Simulation summary

Crystal; Space group; Functional; net magnetic moment μ [μB per atom]
K3YIr2O9; P6_3/mmc; hybrid DFT (HSE06); 0.00
SiTeS; I2_12_12_1; B3LYP; 0.00
Li2AuSb; F-43m; DFT (PBE); 0.00
Hg3Mn2Se5; I-4m2; r2SCAN+rVV10; 0.00
D024 ZrPd3; P6_3/mmc; DFT (PBE); 0.00
ScTiVMoC4; P3m1; DFT (r2SCAN); 0.00
KCuTe; P6_3/mmc; HSEsol; 0.00
LaHg2; P6/mmm; DFT (r2SCAN); 0.07
KAlSCl2; Ima2; DFT (r2SCAN); 0.00
RbCuCd3S4; I-4m2; DFT (r2SCAN); 0.00
Rb2SiF6 (rubidium hexafluorosilicate); Fm-3m; DFT (r2SCAN); 0.00
alpha-RbAlF4; P4/mbm; hybrid DFT (HSE06); 0.00